| crystal | space group | system | functional | remark | theoretical band gap E<sub>g</sub> [eV] | expt. |
|---|---|---|---|---|---|---|
| Fe<sub>4</sub>Ni<sub>3</sub>Pt | C2 | uniaxially strained by +4.5% along [100] | HSE06 hybrid DFT | - | 0.00 | - |
| Cd5HgS3TeSe2 | Cm | - | GW (G0W0 from r2SCAN) | - | 1.12 | - |
| C<sub>10</sub>H<sub>7</sub>N<sub>3</sub> | P-1 | (010) in-plane biaxial strain of +2.4% | TASK | - | 2.78 | - |
| Cr<sub>4</sub>Cu<sub>3</sub>LuO<sub>12</sub> | Im-3 | - | PBEsol+DMFT | - | 0.00 | - |
| C6H6AlIO2 | P-1 | - | DFT-LDA | - | 2.96 | - |
| Mg5MnPt6 | Immm | - | DFT-LDA | not the ground state | 0.00 | - |
| Sr5PbTe6 | P-31m | - | HSE06 hybrid DFT | - | 2.76 | - |
| copper aluminum sulfide | P6<sub>3</sub>/mmc | - | DFT (PBEsol) | - | 1.29 | CuAlS2 (chalcopyrite, I-42d): band gap 3.5 eV |
| FeNi<sub>4</sub>Pd<sub>3</sub> | Immm | - | DFT-LDA | - | 0.00 | - |
| C<sub>2</sub>H<sub>5</sub>NO<sub>2</sub> | P2<sub>1</sub> | under 4 GPa | HSE06+D3 | - | 6.97 | - |
| CoF<sub>5</sub>Lu | C2/c | - | HSE06 hybrid DFT | - | 5.06 | - |
| BiCd<sub>2</sub>O<sub>6</sub>P | Cmc2<sub>1</sub> | - | B3LYP | - | 4.31 | - |
| ordered W<sub>0.25</sub>Mo<sub>0.75</sub> | P2/m | - | DFT (PBEsol) | - | 0.00 | - |
| AmF<sub>2</sub>O<sub>2</sub>Rb | R-3m | - | HSE06 hybrid DFT | doubtful: the run may have ended in a false, metastable or unconverged electronic or spin state | 2.65 | - |
| O<sub>3</sub>PbZn<sub>2</sub> | Immm | - | TASK | - | 2.61 | - |
| Ag<sub>2</sub>NaRbSe<sub>2</sub> | C2/m | - | HISS+SOC | - | 3.00 | - |
| K2ScH5 | P4/mmm | - | AK13 | - | 4.03 | - |
| Sn4Ge10SiC | P1 | -1.5% biaxial strain in the (001) plane | MS2 | - | 0.00 | - |
| O<sub>6</sub>Pb<sub>2</sub>RuTa | P4/mmm | (110) in-plane biaxial strain of -2% | PBEsol+DMFT | - | 0.00 | - |
| xenon(IV) fluoride | I4/m | [001]–[110] shear strain: +1.5% | r2SCAN+D3(BJ) | - | 3.81 | - |
| Al<sub>4</sub>InN<sub>2</sub>P<sub>3</sub> | R3m | (0001) in-plane biaxial strain of +2% | DFT (PBEsol) | - | 0.00 | - |
| SiS2 | P6322 | - | HSE06 hybrid DFT | - | 2.47 | - |
| W2MoCo | R-3m | - | DFT (PBEsol) | - | 0.00 | - |
| C<sub>8</sub>H<sub>18</sub>As<sub>2</sub>O<sub>4</sub> | C2/m | under 2 GPa | DD-RSH-CAM | - | 7.40 | - |
| lanthanum lutetium oxide | P3m1 | (11-20) in-plane biaxial strain of -0.8% | PBEsol+D3(BJ) | - | 4.00 | unstrained LaLuO3 (perovskite, Pnma): optical gap 5.6 eV |
| ordered Cs<sub>0.75</sub>Na<sub>0.25</sub>Te | Immm | - | HSE06 hybrid DFT | - | 0.99 | - |
| CoPTe | P213 | - | CAM-B3LYP | - | 3.67 | - |
| C<sub>4</sub>H<sub>9</sub>NO<sub>4</sub>Se | Pc | - | TM | - | 3.90 | - |
| IrLiSiTi | F-43m | - | TPSS | - | 1.01 | - |
| diindium tritelluride | Fddd | - | HSE06 hybrid DFT | - | 0.00 | In2Te3 (F-43m): band gap 1.0 eV (298 K) |
| NaCu2SbS4 | I-42m | on the lattice of AgCu2SbS4 | HSE06 hybrid DFT | - | 1.34 | - |
| tantalum(IV) sulfide | R-3m | [11-20]–[0001] shear strain: +0.75% | MN12-L | - | 0.00 | - |